Computed values

crystal, symmetry, system, method, remark, result
Ti3MoC4, C2/m, -, GGA-PBEsol, -, electronic density of states near the Fermi level (within about 0.2 eV) 0.322 states/eV per atom; isotropic shear modulus μ (Hill approximation) 212.2 GPa; Young's modulus (Voigt–Reuss–Hill average) 513.3 GPa; ν (Hill average) 0.209; longitudinal sound speed in the polycrystalline material 9.784 km s⁻¹; transverse acoustic velocity vT in polycrystalline form 5.933 km s⁻¹
orthorhombic Co2Cr, "Cmcm, orthorhombic", "(001) surface plane, 7.8 Å thick", GGA-PBEsol, doubtful, electronic density of states near the Fermi level (within about 0.2 eV) 1.361 states/eV per atom; spin polarisation near the Fermi level -19.91 %; maximum local spin moment 1.022 μ_B
orthorhombic Rh3MnSc2, "Cmmm, orthorhombic", "(100) surface plane, 4.4 Å thick", GGA-PBEsol, -, electronic density of states near the Fermi level (within about 0.2 eV) 0.628 states/eV per atom; spin polarisation near the Fermi level 5.51 %; maximum local spin moment 3.865 μ_B
Te, Pm-3m, -, HSE, -, electronic density of states near the Fermi level (within about 0.2 eV) 0.533 states/eV per atom; mean magnitude of the group velocity on the Fermi surface 16.79 10⁵ m/s
IrBaAs2, -, "slab model of the (001) surface, slab thickness of about 11 Å, indexed in the ordered cell, Ir atoms nearest the surface replaced with Ni", GGA-PBEsol, -, electronic density of states near the Fermi level (within about 0.2 eV) 0.643 states/eV per atom
cubic InAgPdRh, "F-43m, cubic", "(110) surface plane, 6.7 Å thick", r²SCAN, -, electronic density of states near the Fermi level (within about 0.2 eV) 0.482 states/eV per atom
tetragonal Nb4TaCN4, "I4mm, tetragonal", "(110) surface plane, 8.8 Å thick", r2SCAN+SOC, -, electronic density of states near the Fermi level (within about 0.2 eV) 0.438 states/eV per atom
tetragonal CoIrGe2, "P4/mmm, tetragonal", "(110) surface plane, 4.1 Å thick", r²SCAN, -, electronic density of states near the Fermi level (within about 0.2 eV) 0.545 states/eV per atom; spin polarisation near the Fermi level -28.91 %; maximum local spin moment 1.595 μ_B
AgPt2, -, "slab model of the (11-20) surface, approx. thickness: 12 Å, orientation: {110} (parent cubic basis), substitution: Li for outermost Ag", GGA-PBEsol, -, electronic density of states near the Fermi level (within about 0.2 eV) 1.138 states/eV per atom
orthorhombic NiYGe2, "Cmcm, orthorhombic", "(001) surface plane, 8.3 Å thick", HSE03, -, electronic density of states near the Fermi level (within about 0.2 eV) 0.344 states/eV per atom
hexagonal In8Co, "P-62m, hexagonal", -, HSE, -, electronic density of states near the Fermi level (within about 0.2 eV) 0.361 states/eV per atom
monoclinic Pd6PtMo2, "C2/m, monoclinic", "(100) surface plane, 11.0 Å thick", TM, -, electronic density of states near the Fermi level (within about 0.2 eV) 0.880 states/eV per atom
hexagonal HfTe, "P-6m2, hexagonal", "(11-20) surface plane, 9.2 Å thick", r²SCAN, -, electronic density of states near the Fermi level (within about 0.2 eV) 0.497 states/eV per atom
Pd3Te2, Cmcm, -, HSE, -, electronic density of states near the Fermi level (within about 0.2 eV) 0.491 states/eV per atom
HfCo6Zn5, -, "(010) film, about 12 Å thick ({110} on the underlying cubic axes)", WC, -, electronic density of states near the Fermi level (within about 0.2 eV) 1.333 states/eV per atom
monoclinic TiHfGe4, "C2/m, monoclinic", -, GGA-PBEsol, -, electronic density of states near the Fermi level (within about 0.2 eV) 0.543 states/eV per atom; isotropic shear modulus μ (Hill approximation) 74.24 GPa; Young's modulus (Voigt–Reuss–Hill average) 184.2 GPa; ν (Hill average) 0.241; longitudinal sound speed in the polycrystalline material 5.025 km s⁻¹; transverse acoustic velocity vT in polycrystalline form 2.936 km s⁻¹